Computed values

rev-vdW-DF2 run on gallium(II) oxide [Pnnm] finished: theoretical density = 4.89 g/cm^3
r²SCAN run on CsLuO2 [P6_3/mmc] finished: theoretical density = 8.00 g/cm^3, formation energy with respect to competing phases = 5 meV/atom, E_coh per atom = 5.54 eV per atom; vs experiment: CsLuO2 (phase not stated): density 7.8 g/cm³
r²SCAN run on MoGeSi [Pnma] finished: theoretical density = 7.67 g/cm^3, formation energy with respect to competing phases = 56 meV/atom, E_coh per atom = 4.98 eV per atom, electronic DOS g(EF) = 0.07 per eV per atom
r²SCAN run on Os4AlSi3 [Im-3m] finished: theoretical density = 14.19 g/cm^3, formation energy with respect to competing phases = 18 meV/atom, E_coh per atom = 6.66 eV per atom, electronic DOS g(EF) = 0.29 per eV per atom
r²SCAN run on La3Ga3Mo2O12 [P1] finished: theoretical density = 6.33 g/cm^3, formation energy with respect to competing phases = 138 meV/atom, E_coh per atom = 5.86 eV per atom
r²SCAN run on NbFeAl2 [Pbam] finished: theoretical density = 5.67 g/cm^3, E_coh per atom = 4.85 eV per atom, electronic DOS g(EF) = 0.379 per eV per atom
r2SCAN+U run on Bi2NiO6 [P4_2/mnm] finished: theoretical density = 8.38 g/cm^3, formation energy with respect to competing phases = 13 meV/atom
r2SCAN+rVV10 run on BaLa3Ga4 [Pmmn] finished: theoretical density = 5.71 g/cm^3, formation energy with respect to competing phases = 26 meV/atom, E_coh per atom = 4.01 eV per atom, electronic DOS g(EF) = 0.56 per eV per atom
r2SCAN+rVV10 run on Li3TlCd6In2Te4Se8 [P-4] finished: theoretical density = 5.36 g/cm^3, formation energy with respect to competing phases = 36 meV/atom, E_coh per atom = 2.90 eV per atom
r2SCAN+U run on NiTi(PO4)2 [P2_1/m] finished: theoretical density = 3.59 g/cm^3, formation energy with respect to competing phases = 32 meV/atom
r²SCAN run on gadolinium dioxycarbonate [Pbcn] finished: theoretical density = 6.96 g/cm^3, E_coh per atom = 6.69 eV per atom
r²SCAN run on TaPtAl [F-43m] finished: theoretical density = 12.18 g/cm^3, formation energy with respect to competing phases = 26 meV/atom, E_coh per atom = 6.52 eV per atom